Simulation summary

[rev-vdW-DF2] hydroxylated (0001) face of wurtzite-phase ZnO with bridging OH at an areal density of 5.6 nm⁻², band of the umbrella of CH3 bonded to Si (3 modes per cell) at the reacting site after the step O-H* + SiMe3(NMe2) → O-SiMe3* + HNMe2, slab model with a cell area of 1.1 nm² (remark: not checked against measurements; the slab has an unscreened polarization field; the product may have lower forms): IR intensity per cell with the field normal to the surface = 17 km/mol
[B2GP-PLYP-D3(BJ)//ωB97X-D3(BJ)] gaseous CFClBr2, name: dibromochlorofluoromethane (remark: not checked against measurements): adiabatic ionization potential with rearrangement of the cation = 10.32 eV, EA_vert = 0.16 eV, AEA = 1.32 eV, VDE of the anion = 2.81 eV
[one-shot HSE06 on r2SCAN+rVV10 orbitals and geometries] free-standing (011) slab of polar orthorhombic (Pca21) Hf0.5Zr0.5O2 with 8 cation layers, polar c axis, layer-by-layer Hf/Zr ordering, 1 adsorbed HCl per face per 37 Å² surface unit cell (remark: not checked against measurements): energy of the uncleaved crystal above the bulk monoclinic phase (space group P21/c) = 66.1 meV per cation
[RPBE on r2SCAN+rVV10 geometries] one K atom on free-standing monolayer 1H-WSe2 with one W vacancy (remark: the same calculation in r2SCAN+rVV10 missed its lab check): maximum binding energy over all sites, relative to the free atom (positive = bound) = 2.18 eV, transition-state energy relative to the isolated atom, for passage through the sheet = 0.75 eV, energy relative to an adatom on the pristine sheet at its deepest site = -1.71 eV, ΔETS for passing through the sheet (ref. adatom on pristine sheet) = 1.21 eV
[r2SCAN meta-GGA] amorphous In-Ga-Zn oxide (In:Ga:Zn = 1:1:2), O atom (bonded to 1 Ga and 3 Zn; 3.52 Å from the defect) at an O vacancy (charge +2; the missing O was bonded to 1 In, 1 Ga and 2 Zn; nearest metals Zn at 1.8 Å, In at 2.3 Å, Zn at 2.5 Å, Zn at 3.0 Å and Ga at 3.1 Å) (remark: such values missed their lab check; a learned potential made the glass; includes a lasting rearrangement of the glass): ¹⁷O C_Q = -2.66 MHz, EFG tensor asymmetry = 0.53
[r2SCAN + Landauer transport] the (314) twin boundary in C11b MoSi2 (remark: this method missed its lab check on pure metals' clean boundaries; sensitive to the cell, as the crystal has few channels; may not be converged): Sharvin-corrected specific resistance = 13.1 fΩ m², mean reflection coefficient for electrons = 62.9 %, area-normalised Landauer conductance, G/A = 0.04806 ×10¹⁵ S/m²
[r2SCAN meta-GGA] amorphous In-Ga-Zn-O (In:Ga:Zn = 2:3:1), O atom (bonded to 1 In, 1 Ga and 1 Zn; 3.05 Å from the defect) at an O vacancy (charge +2; the missing O was bonded to 2 In, 1 Ga and 1 Zn; nearest metals Ga at 1.7 Å, Zn at 2.1 Å, In at 2.4 Å, In at 2.5 Å and In at 3.5 Å) (remark: such values missed their lab check; a learned potential made the glass; includes a lasting rearrangement of the glass): ¹⁷O C_Q = 4.98 MHz, EFG tensor asymmetry = 0.55
[rev-vdW-DF2//r2SCAN+rVV10] clean (100)-oriented TiN surface, reaction [C2H5S]* + MoO2Cl2 → Cl* + [C2H5S]MoO2Cl at a full inhibitor layer of ethanethiol (bound by EtSH → C2H5S* + ½ H2; 5.0 per nm²), 1.78 nm² periodic slab model (remark: not checked against measurements; other bonds change too): net reaction energy with reactants and products at infinite separation = 0.03 eV